Computed values

| compound | space group | functional | mean distance from the Na site to its 2 nearest neighbours [Å] |
|---|---|---|---|
| monoclinic NaAu7O4 | C2/m | PBE | 2.252 |
| monoclinic In3Na5O4 | C2/m | PBEsol | 2.390 |